At the RPBE//r²SCAN+rVV10 level, the reaction Al* + F* + SiI4(g) → AlI* + SiFI3(g) at a top Al atom (originally bonded to 3 O and 3 F) on fluorinated α-Al2O3(0001), with 15.3 F per nm² (1.37 nm² cell) (remark: not checked against measurements) shows a ΔE_uptake of the ligand of 1.61 eV. According to rev-vdW-DF2//r²SCAN+rVV10, the reaction Hf(NMe2)* + Cl* + HNMe2(g) → Hf(NMe2)2* + HCl(g) at a top Hf atom (originally bonded to 4 O and 3 Cl) on chlorinated m-HfO2(-111), Cl areal density 9.2 × 10¹⁴ cm⁻² (surface unit cell of 1.31 nm²) (remark: not checked against measurements; includes the strain of a crowded layer; may include a rearrangement of the surface) has a ΔE_uptake of the ligand of 0.80 eV. According to HSE06-D3(BJ)//r²SCAN+rVV10, the reaction Al(NMe3)* + NMe3(g) → Al(NMe3)2* at a top Al atom (originally bonded to 5 F) on 5-coordinate surface site on α-AlF3(01-12) (surface unit cell of 1.92 nm²) (remark: not checked against measurements; a state may be metastable) has a ΔE_uptake of the ligand of 1.22 eV.